Computed values

With r2SCAN+rVV10, we obtain for K3TlNbO3F3 [R3c, no. 161] a shear modulus G of 15 GPa and a Young's modulus of 40 GPa.